DFT results

HSE run on DyCuW2O8 (dysprosium copper tungsten oxide) (space group #2), holes finished: Seebeck coefficient at 600 K (doping 1e+18 per cm³) = 734 μV/K, Seebeck coefficient at 600 K (doping 1e+19 per cm³) = 536 μV/K, Seebeck coefficient at 600 K (doping 1e+20 per cm³) = 340 μV/K, Seebeck coefficient at 600 K (doping 1e+21 per cm³) = 153 μV/K
r²SCAN run on CaYCuSe3 (calcium yttrium copper selenide) (space group #63) finished: highest polar longitudinal frequency = 243 cm-1
r²SCAN run on SrLa5F17 (strontium lanthanum fluoride) (space group #1) finished: largest Pockels coefficient = 1.12 pm/V, largest n3r = 4.74 pm/V, largest n3r over the permittivity along the field = 0.37 pm/V
r2SCAN+rVV10 run on C4H6O6Zn (space group P21/c) finished: rms displacement along one axis at 298 K (Zn) = 0.110 Å, rms displacement along one axis at 298 K (H) = 0.170 Å, rms displacement along one axis at 298 K (C) = 0.110 Å, rms displacement along one axis at 298 K (O) = 0.121 Å
r²SCAN run on SrLaMgTaO6 (space group #7) (remark: signs depend on the cell's orientation) finished: piezoelectric stress coefficient (e11) = -0.27 C/m², piezoelectric stress coefficient (e12) = -0.01 C/m², piezoelectric stress coefficient (e13) = -0.02 C/m², piezoelectric stress coefficient (e15) = 0.16 C/m², piezoelectric stress coefficient (e24) = -0.26 C/m², piezoelectric stress coefficient (e26) = -0.13 C/m²
r2SCAN+U run on MgZnMnO4 (magnesium zinc manganese oxide) (space group #74), at 600 K finished: cubic forces at classical thermal displacements percent of harmonic = 22, four phonon percent of heat carrying phonons scattering = 9, tunnelling percent of conductivity = 7
r2SCAN and r2SCAN+rVV10 run on Cs2Tb6N2Te7 (space group #12) finished: electronic permittivity = 6.50, ionic permittivity = 8.50, refractive index = 2.55, birefringence = 0.298, reflectance below the gap = 0.191, electronic polarisability = 85.8 Å³ per formula unit
r²SCAN run on BeP2N4 (space group R-3) finished: static permittivity = 8.2